At the r2SCAN level, monoclinic cobalt diantimonide in P2₁/c, monoclinic shows an electronic density of states near the Fermi level (within about 0.4 eV) of 0.230 states/eV per atom.

At the PBE+D3(BJ) level, HfTeSe in P3̄m1, trigonal (+0.75% shear strain between [1-100] and [11-20]) shows an electronic density of states near the Fermi level (within about 0.4 eV) of 0.236 states/eV per atom, an energy relative to the unstrained structure of 0.196 meV/atom and a shear stress component of 0.315 GPa.

According to PBEsol, hafnium titanium ruthenium oxide (HfTiRu₂O₈) in P2/m, monoclinic (remark: doubtful: the average over energy may be far from the value at the Fermi level itself, and can even change the other way) has an electronic density of states near the Fermi level (within about 0.4 eV) of 0.644 states/eV per atom.

At the LAK level, MoTi7N8 in P2/m shows an electronic density of states near the Fermi level (within about 0.4 eV) of 0.395 states/eV per atom.

At the revTPSS level, ordered W₀.₁₂₅Mo₀.₈₇₅N in P3m1, trigonal (-4.5% biaxial strain in the (0001) plane) shows an electronic density of states near the Fermi level (within about 0.4 eV) of 0.500 states/eV per atom, an energy relative to the unstrained structure of 83.58 meV/atom and an average in-plane stress (tensile positive) of -31.03 GPa.

At the TPSS level, Ga2SbB3N6 in P3m1 shows an electronic density of states near the Fermi level (within about 0.4 eV) of 0.139 states/eV per atom.

At the PBE level, SnSi₅C₃Ge₃ in P3m1, trigonal (+1% uniaxial strain along [0001], other dimensions held) shows an electronic density of states near the Fermi level (within about 0.4 eV) of 0.136 states/eV per atom, an energy relative to the unstrained structure of 1.307 meV/atom and a stress along the uniaxial loading direction (positive for tension) of 2.535 GPa.

At the PBEsol level, ordered Ta₀.₁₂₅Nb₀.₈₇₅N in Pmm2, orthorhombic (+3% uniaxial strain along [010]) shows an electronic density of states near the Fermi level (within about 0.4 eV) of 0.191 states/eV per atom, an energy relative to the unstrained structure of 15.94 meV/atom and a stress along the uniaxial loading direction (positive for tension) of 16.74 GPa.

At the PBEsol level, the Pt-Ti-Cu compound Pt₂TiCu₉ in P4/mmm, tetragonal shows an electronic density of states near the Fermi level (within about 0.4 eV) of 0.612 states/eV per atom.

According to r2SCAN, CoNi3Si8 in C2/m has an electronic density of states near the Fermi level (within about 0.4 eV) of 0.164 states/eV per atom.

According to PBEsol, Rh2Co3Cu3Al8 in Pmm2 (+2.25% shear strain between [100] and [010]) has an electronic density of states near the Fermi level (within about 0.4 eV) of 0.351 states/eV per atom, a spin polarisation near the Fermi level of 3.56 %, a highest spin magnetic moment among all atomic sites of 0.384 Bohr magnetons, an energy relative to the unstrained structure of 2.333 meV/atom and a shear stress component of 2.705 GPa.

According to rev-vdW-DF2, MoTeO₆ in Pmn2₁, orthorhombic (-1% biaxial strain in the (010) plane) (remark: doubtful) has an electronic density of states near the Fermi level (within about 0.4 eV) of 0.166 states/eV per atom.

According to r2SCAN, FeCoSi4 in P4/mmm has an electronic density of states near the Fermi level (within about 0.4 eV) of 0.558 states/eV per atom and an E − E(R3̄m ordering) of 4.295 meV/atom.

According to PBE, TiWCN in P3, trigonal (at 10 GPa) has an electronic density of states near the Fermi level (within about 0.4 eV) of 0.344 states/eV per atom.

According to PBE, Mn2AlO4 in Imma (+0.5% biaxial strain in the (001) plane) (remark: doubtful) has an electronic density of states near the Fermi level (within about 0.4 eV) of 0.351 states/eV per atom.

At the PBEsol level, WGeC₂ in P3m1, trigonal (on the lattice of WSiC2) shows an electronic density of states near the Fermi level (within about 0.4 eV) of 0.312 states/eV per atom.

According to LDA, SbB₇N₈ in Amm2, orthorhombic (remark: doubtful) has an electronic density of states near the Fermi level (within about 0.4 eV) of 0.165 states/eV per atom.

At the LDA level, the Ta-Re-Al compound TaReAl₁₀ in P312, trigonal shows an electronic density of states near the Fermi level (within about 0.4 eV) of 0.200 states/eV per atom.

At the r2SCAN level, cobalt nickel silicide (Co₃NiSi₈) in C2/m, monoclinic shows an electronic density of states near the Fermi level (within about 0.4 eV) of 0.249 states/eV per atom.

At the LAK level, Ga₄Al₂N₅Sb in Pm, monoclinic (remark: doubtful) shows an electronic density of states near the Fermi level (within about 0.4 eV) of 0.091 states/eV per atom.

According to GFN1-xTB (tight binding), NbMo3Se8 in Imm2 has an electronic density of states near the Fermi level (within about 0.4 eV) of 0.320 states/eV per atom.

According to WC, MoSi₂C₃ in P3m1, trigonal (+1% biaxial strain in the (0001) plane) has an electronic density of states near the Fermi level (within about 0.4 eV) of 0.346 states/eV per atom, an energy relative to the unstrained structure of 3.254 meV/atom and an average in-plane stress (tensile positive) of 4.609 GPa.

According to PBE, titanium aluminum nitride (Ti₆AlN₇) in C2/m, monoclinic (on the lattice of Ga6AlN7) has an electronic density of states near the Fermi level (within about 0.4 eV) of 0.364 states/eV per atom.

At the PBEsol level, niobium vanadium oxide (NbV₃O₈) in Pmmm, orthorhombic (+3% shear strain between [100] and [010]) shows an electronic density of states near the Fermi level (within about 0.4 eV) of 0.546 states/eV per atom, a spin polarisation near the Fermi level of 79.22 %, a highest spin magnetic moment among all atomic sites of 1.009 Bohr magnetons, an energy relative to the unstrained structure of 3.207 meV/atom and a shear stress component of 3.334 GPa.

According to PBEsol, MnVNP in Cc, monoclinic (remark: doubtful: the average over energy may be far from the value at the Fermi level itself, and can even change the other way) has an electronic density of states near the Fermi level (within about 0.4 eV) of 0.776 states/eV per atom.

According to PBE, Ta3W3C4 in P3m1 has an electronic density of states near the Fermi level (within about 0.4 eV) of 0.416 states/eV per atom.

According to PBEsol, a 2D sheet of nickel(II) oxide has an electronic density of states near the Fermi level (within about 0.4 eV) of 0.967 states/eV per atom, a spin polarisation near the Fermi level of -48.86 % and a highest spin magnetic moment among all atomic sites of 0.836 Bohr magnetons.

At the LDA level, GeMoO₅ in Pmn2₁, orthorhombic (+3% uniaxial strain along [010]) shows an electronic density of states near the Fermi level (within about 0.4 eV) of 0.208 states/eV per atom.

At the RPBE level, nickel zinc silicide (Ni₂Zn₃Si) in Fd3̄m, cubic (at 3 GPa) (remark: doubtful) shows an electronic density of states near the Fermi level (within about 0.4 eV) of 0.310 states/eV per atom.

Measurements on Fe (γ (fcc), Fm-3m) find an ordered moment of 0.7 μB (for Fe, approximate, metastable γ-Fe at low temperature). At the LDA level, iron in I4/mmm, tetragonal shows an electronic density of states near the Fermi level (within about 0.4 eV) of 1.298 states/eV per atom and a highest spin magnetic moment among all atomic sites of 1.407 Bohr magnetons.

At the PBEsol level, H₂MnFeO₄ in Pmc2₁, orthorhombic (-1% uniaxial strain along [010]) shows an electronic density of states near the Fermi level (within about 0.4 eV) of 0.403 states/eV per atom, a spin polarisation near the Fermi level of -52.13 %, a highest spin magnetic moment among all atomic sites of 3.475 Bohr magnetons, an energy relative to the unstrained structure of 0.505 meV/atom and a stress along the uniaxial loading direction (positive for tension) of -1.560 GPa.

According to PBEsol, Co₃Ni₃P₂As₄ in Cm, monoclinic (+1.6% biaxial strain in the (010) plane, other dimensions held) has an electronic density of states near the Fermi level (within about 0.4 eV) of 0.490 states/eV per atom and an average in-plane stress (tensile positive) of 5.324 GPa.